{"formula": "BaSrAgBi", "sg": "F-43m", "case": "+2% biaxial strain in the (111) plane", "xc": "GGA-PBEsol", "E_strain [meV/atom]": 4.777, "average of the two in-plane principal stresses (tension taken as positive) [GPa]": 1.186}
{"formula": "Mg2C3", "sg": "Pnnm", "case": "+2% biaxial strain in the (001) plane, other dimensions held", "xc": "PET-OMat-S (machine-learned potential)", "E_strain [meV/atom]": 7.374, "average of the two in-plane principal stresses (tension taken as positive) [GPa]": 4.472}
{"formula": "CaN6", "sg": "Fddd", "case": "-3.6% biaxial strain in (100), no Poisson relaxation", "xc": "GGA-PBEsol", "E_strain [meV/atom]": 13.80, "average of the two in-plane principal stresses (tension taken as positive) [GPa]": -4.854}
{"formula": "ferroelectric lithium niobate", "sg": "R3c", "case": "[0001]–[11-20] shear strain: +6.75%", "xc": "r²SCAN", "E_strain [meV/atom]": 9.662, "stress in shear [GPa]": 4.539}
{"formula": "FeNi7B4", "sg": "Cmm2", "case": "+1.5% shear strain between [001] and [010]", "xc": "HSE06", "remark": "doubtful", "E_strain [meV/atom]": 0.651, "stress in shear [GPa]": 1.592}
{"formula": "Pd3Ni3Ag2AuSn6", "sg": "R3", "case": "(10-10) biaxial strain, ε = +2%", "xc": "PET-OMAD-S (machine-learned potential)", "E_strain [meV/atom]": 6.696, "average of the two in-plane principal stresses (tension taken as positive) [GPa]": 2.955}
{"formula": "Co7Pd", "sg": "P-6m2", "case": "(10-10) biaxial strain, ε = -0.5%", "xc": "MEAM (force field)", "E_strain [meV/atom]": 0.776, "average of the two in-plane principal stresses (tension taken as positive) [GPa]": -2.123}
{"formula": "Heusler TaCo2Al", "case": "+1% biaxial strain in (001), no Poisson relaxation", "xc": "EAM (force field)", "E_strain [meV/atom]": 2.181, "average of the two in-plane principal stresses (tension taken as positive) [GPa]": 2.454}
{"formula": "Al6GaP4As3", "sg": "R3m", "case": "+1.6% biaxial strain in (0001), no Poisson relaxation", "xc": "PET-MAD-S 1.6 (machine-learned potential)", "E_strain [meV/atom]": 6.056, "average of the two in-plane principal stresses (tension taken as positive) [GPa]": 2.752}
{"formula": "pyrite palladium diselenide", "case": "uniaxial strain ∥ [010]: +2%, transverse dimensions constant", "xc": "LDA+SOC", "E_strain [meV/atom]": 2.580, "σ (uniaxial, tension positive) [GPa]": 2.323}
{"formula": "stannite-type Cu2CdSiTe4", "case": "(110) biaxial strain, ε = -1.2%", "xc": "PET-OMat-S (machine-learned potential)", "E_strain [meV/atom]": 2.097, "average of the two in-plane principal stresses (tension taken as positive) [GPa]": -1.001}
{"formula": "Zr5Si4", "sg": "R-3m", "case": "+2.25% biaxial strain in (0001), no Poisson relaxation", "xc": "GGA-PBEsol", "remark": "doubtful", "E_strain [meV/atom]": 14.85}
{"formula": "Hf3Si3N8", "sg": "C2", "case": "+1% biaxial strain in (001), no Poisson relaxation", "xc": "GGA-PBEsol", "E_strain [meV/atom]": 2.840, "average of the two in-plane principal stresses (tension taken as positive) [GPa]": 4.101}
{"formula": "ZrCu2Sn", "sg": "P6_3/mmc", "case": "-3.6% biaxial strain in (0001), no Poisson relaxation", "xc": "PET-OMat-S (machine-learned potential)", "E_strain [meV/atom]": 45.71, "average of the two in-plane principal stresses (tension taken as positive) [GPa]": -12.98}
{"formula": "MgBe3Se4", "sg": "P-43m", "case": "(001) biaxial strain, ε = +3%", "xc": "GFN1-xTB (tight binding)", "E_strain [meV/atom]": 12.62, "average of the two in-plane principal stresses (tension taken as positive) [GPa]": 3.490}
{"formula": "Sc2GaAlN4", "sg": "I-4", "case": "+3% uniaxial strain parallel to [110]", "xc": "r²SCAN", "E_strain [meV/atom]": 4.332, "σ (uniaxial, tension positive) [GPa]": 3.526}
{"formula": "Ca4TiN4", "sg": "P-1", "case": "-1% uniaxial strain parallel to [001]", "xc": "MACE-MPA-0 (machine-learned potential)", "E_strain [meV/atom]": 0.314, "σ (uniaxial, tension positive) [GPa]": -0.620}
{"formula": "ScBiO4", "sg": "Cmmm", "case": "(010) biaxial strain, ε = +1%", "xc": "LDA", "E_strain [meV/atom]": 3.642, "average of the two in-plane principal stresses (tension taken as positive) [GPa]": 4.558}
{"formula": "bismuth niobate", "sg": "C2/c", "case": "(010) biaxial strain, ε = -1.5%", "xc": "SevenNet-l3i5 (machine-learned potential)", "E_strain [meV/atom]": 4.495, "average of the two in-plane principal stresses (tension taken as positive) [GPa]": -3.560}
{"formula": "Zn2SnGeN4", "sg": "Pmn2_1", "case": "(010) biaxial strain, ε = +0.75%", "xc": "PET-MAD-S 1.6 (machine-learned potential)", "E_strain [meV/atom]": 1.430, "average of the two in-plane principal stresses (tension taken as positive) [GPa]": 2.425}
{"formula": "brownmillerite-type Sr2In2O5", "case": "+1.6% biaxial strain in (100), no Poisson relaxation", "xc": "SevenNet-l3i5 (machine-learned potential)", "E_strain [meV/atom]": 5.515, "average of the two in-plane principal stresses (tension taken as positive) [GPa]": 3.287}
{"formula": "CoNiP", "sg": "P4/nmm", "case": "(100) biaxial strain, ε = +1.5%", "xc": "OFR2", "E_strain [meV/atom]": 4.803, "average of the two in-plane principal stresses (tension taken as positive) [GPa]": 5.146}
{"formula": "Ga6TeSe2S3", "sg": "P3m1", "case": "+0.5% uniaxial strain along [1-100]", "xc": "PET-OMat-S+D3(BJ) (machine-learned potential)", "E_strain [meV/atom]": 0.157, "σ (uniaxial, tension positive) [GPa]": 0.419}
{"formula": "tetragonal SrSnO3", "sg": "I4/mcm", "case": "+3% biaxial strain in the (001) plane", "xc": "rigid-ion Morse (force field)", "E_strain [meV/atom]": 19.08, "average of the two in-plane principal stresses (tension taken as positive) [GPa]": 7.283}
{"formula": "LuCuO3", "sg": "Pbcm", "case": "[010]–[001] shear strain: +2.25%", "xc": "MACE-MPA-0 (machine-learned potential)", "E_strain [meV/atom]": 1.061, "stress in shear [GPa]": 1.270}
{"formula": "Cu7Cd", "sg": "Fm-3m", "case": "uniaxial strain ∥ [001]: +1.5%, transverse dimensions constant", "xc": "PET-OMat-S (machine-learned potential)", "E_strain [meV/atom]": 1.319, "σ (uniaxial, tension positive) [GPa]": 2.136}
{"formula": "Ba2Pt4GeSb3", "sg": "P-4m2", "case": "+0.8% biaxial strain in the (110) plane", "xc": "MACE-MPA-0 (machine-learned potential)", "E_strain [meV/atom]": 0.801, "average of the two in-plane principal stresses (tension taken as positive) [GPa]": 0.665}
{"formula": "Ag4Tl4S6TeSe", "sg": "P1", "case": "uniaxial strain ∥ [001]: +3.6%, transverse dimensions constant", "xc": "GGA-PBEsol", "E_strain [meV/atom]": 7.791, "σ (uniaxial, tension positive) [GPa]": 2.652}
{"formula": "PbGeSi", "sg": "P-3m1", "case": "(0001) biaxial strain, ε = +1.2%", "xc": "GGA-PBEsol", "remark": "doubtful", "E_strain [meV/atom]": 1.585}
{"formula": "ordered CoSi0.5Ge0.5", "sg": "Cm", "case": "-1.6% uniaxial strain parallel to [001]", "xc": "MACE-MPA-0 (machine-learned potential)", "E_strain [meV/atom]": 2.603, "σ (uniaxial, tension positive) [GPa]": -4.243}
{"formula": "ordered Al0.5Ga0.5Te", "sg": "Cm", "case": "(001) biaxial strain, ε = -3%", "xc": "SevenNet-l3i5+D3(BJ) (machine-learned potential)", "E_strain [meV/atom]": 13.70, "average of the two in-plane principal stresses (tension taken as positive) [GPa]": -2.366}
{"formula": "monoclinic barium bismuthate", "sg": "C2/m", "case": "+4.5% uniaxial strain parallel to [001]", "xc": "MACE-MPA-0 (machine-learned potential)", "E_strain [meV/atom]": 14.38, "σ (uniaxial, tension positive) [GPa]": 6.181}